Calculated properties

Within GGA-PBEsol, Y- and Ta-codoped o-ZrO2 (Pca2₁), Y at 6.25% and Ta at 6.25% of the cation sublattice (σ = 0, Zr28Y2Ta2O64 SQS (one configuration), homogeneous P reversal through P4_2/nmc) (remark: the same calculation in r2SCAN+rVV10 missed its lab check; real films switch at far lower fields) is found to have an intrinsic coercive field from max. dE/dP along the path, forward switching of 10.7 MV/cm and an Ec (intrinsic, max. path slope, backward) of 9.8 MV/cm. yttrium-doped ZrO2 in the polar Pca2_1 phase, Y on 6.25% of cation sites with compensating V_O on 1.56% of O sites (uniform switching with polar-spacer interchange, (111) film, ε_biax = -2%, one quasirandom Zr30Y2O63 cell) was studied in GGA-PBEsol (remark: the same calculation in r2SCAN+rVV10 missed its lab check; real films switch at far lower fields), where its intrinsic coercive field from max. dE/dP along the path, forward switching equals 7.8 MV/cm and its Ec (intrinsic, max. path slope, backward) equals 5.2 MV/cm. Within r²SCAN, polar orthorhombic (Pca2_1) ZrO2, V on 12.5% of cation sites, compensating cation vacancies on 3.12% of cation sites (zero stress, single Zr27V4O64 SQS cell, homogeneous polarization switching with polar and spacer layers interchanged) (remark: the same calculation in r2SCAN+rVV10 missed its lab check; real films switch at far lower fields) is found to have an intrinsic coercive field from max. dE/dP along the path, forward switching of 8.7 MV/cm and an Ec (intrinsic, max. path slope, backward) of 4.9 MV/cm. polar orthorhombic (Pca21) Hf0.5Zr0.5O2 with Al on 6.25% of the cation sites, Ge on 3.12% of the cation sites and compensating vacancies on 1.56% of the O sites (stress-free, one quasi-random Zr15Hf14Al2GeO63 cell, uniform polarization reversal through the tetragonal structure) was studied in r²SCAN (remark: the same calculation in r2SCAN+rVV10 missed its lab check; the tetragonal structure is distorted; real films switch at far lower fields), where its intrinsic coercive field from max. dE/dP along the path, forward switching equals 12.8 MV/cm and its Ec (intrinsic, max. path slope, backward) equals 6.2 MV/cm.